## Ta3NpTl2O12 in R-3m, no. 166
r²SCAN results
minimum tantalum–oxygen bond distance d_min: 1.96 Å
minimum neptunium–oxygen bond distance d_min: 2.01 Å
minimum thallium–oxygen bond distance d_min: 3.00 Å